Computed values

With DFT (PBEsol), we obtain for the (1 0 0) surface of tetragonal NiRuHfSi2 (I-4m2) (3.8 Å film) a γ_surf of 2.24 J/m^2.
With DFT (PBEsol), we obtain for the (0 1 0) surface of monoclinic Na3Rb2Br5 (C2/m) (8.9 Å film) a γ_surf of 0.23 J/m^2.
Calculations on the (110) surface of Co5CuGa4 (P4/mmm) (8.0 Å film) with DFT (r2SCAN) yield a γ_surf of 1.55 J/m^2.
With DFT (PBEsol), we obtain for the (010) surface of SrCuMnTe3 (P21/m) (4.1 Å film) a γ_surf of 0.30 J/m^2.
Calculations on the (110) surface of CoPd4Al5 (P4/mmm) (6.3 Å film) with DFT (PBEsol) yield a γ_surf of 1.58 J/m^2.
With r²SCAN+rVV10+SOC, we obtain for the (1 1 0) surface of tetragonal Mo4W5Ta (P4/mmm) (6.7 Å film) (remark: doubtful: it includes the strain energy of another functional's geometry) a γ_surf of 3.74 J/m^2.
Calculations on the (11-20) surface of hexagonal AlTaTiN (P-6m2) (7.5 Å film) with MACE-MPA-0 (machine-learned potential) yield a γ_surf of 2.07 J/m^2.
With DFT (r2SCAN), we obtain for the (11-20) surface of trigonal Na2K3RbAs2 (P3m1) (10.6 Å film) a γ_surf of 0.34 J/m^2.
With DFT-LDA, we obtain for the (1 0 0) surface of monoclinic Au6Pd3Mn2 (C2/m) (8.6 Å film) (remark: doubtful: it includes the strain energy of another functional's geometry) a γ_surf of 1.83 J/m^2.
With DFT (r2SCAN), we obtain for the (11-20) surface of trigonal MoCrCN (P-3m1) (4.1 Å film) a γ_surf of 3.07 J/m^2.
With DFT-LDA, we obtain for the (11-20) surface of hexagonal Mn2AsSb (P-6m2) (7.5 Å film) (remark: doubtful: it includes the strain energy of another functional's geometry) a γ_surf of 1.14 J/m^2.
With DFT (r2SCAN), we obtain for the (11-20) surface of hexagonal TiZrAs2 (P6_3mc) (3.7 Å film) a γ_surf of 1.05 J/m^2.
With HISS, we obtain for the (1 1 0) surface of orthorhombic CuAgCa4N2 (Amm2) (7.1 Å film) (remark: doubtful: it includes the strain energy of another functional's geometry) a γ_surf of 1.25 J/m^2.
Calculations on the (0 1 0) surface of monoclinic Pb6Se5Te (C2/m) (6.5 Å film) with DFT (r2SCAN) yield a γ_surf of 0.59 J/m^2.
With MACE-MPA-0 (machine-learned potential), we obtain for the (1 1 0) surface of orthorhombic calcium iridate (CaIrO3) (Cmcm) (12.1 Å film) a γ_surf of 1.47 J/m^2.
Calculations on the (11-20) surface of rhombohedral HgCaBr2 (R-3m) (4.1 Å film) with hybrid DFT (HSE06) yield a γ_surf of 0.13 J/m^2.